Computed values

DFT (PBEsol) predicts that rutile SnO2 (space group No. 136) (external pressure of 4.5 GPa) has a lowest zone-center optical phonon frequency (negative if imaginary) of 83.48 cm⁻¹.

DFT (r2SCAN) predicts that GaSiO3 (space group No. 162) ([0001]–[11-20] shear strain: +1.5%) has a lowest zone-center optical phonon frequency (negative if imaginary) of 189.5 cm⁻¹, an average high-frequency dielectric constant of 3.304 and a static refractive index n(0) averaged over directions of 1.818.

rVV10 gives Mg3BN3 (space group No. 194) (+0.75% (0001) biaxial strain) a lowest zone-center optical phonon frequency (negative if imaginary) of 51.82 cm⁻¹.

hybrid DFT (HSE06) predicts that Sc2ZnGeO6 (space group R3) has a lowest zone-center optical phonon frequency (negative if imaginary) of 91.33 cm⁻¹.

DFT (PBEsol) gives HgZn7S6Te2 (space group No. 156) (+1% (0001) biaxial strain) a lowest zone-center optical phonon frequency (negative if imaginary) of 21.73 cm⁻¹, an orientation-averaged phonon thermal conductivity at 300 K of 3.754 W m-1 K-1, a κ_lat ⊥ c at 300 K of 4.620 W m-1 K-1 and a κl,avg (300 K, no isotope scattering) of 3.850 W m-1 K-1.

DFT (r2SCAN) predicts that CuBiOTe (space group No. 129) (ε_[100] = -0.75%, uniaxial) has a lowest zone-center optical phonon frequency (negative if imaginary) of 32.46 cm⁻¹.

DFT (PBEsol) gives GaAl2P3 (space group No. 44) (ε_[100] = -1%, uniaxial) a lowest zone-center optical phonon frequency (negative if imaginary) of 111.9 cm⁻¹, an average high-frequency dielectric constant of 9.023, an orientation-averaged phonon thermal conductivity at 300 K of 39.22 W m-1 K-1, a κl,avg (300 K, no isotope scattering) of 40.09 W m-1 K-1 and a static refractive index n(0) averaged over directions of 3.004.

DFT (PBEsol) gives HfTiMnRh (space group P4mm) a lowest zone-center optical phonon frequency (negative if imaginary) of 112.8 cm⁻¹.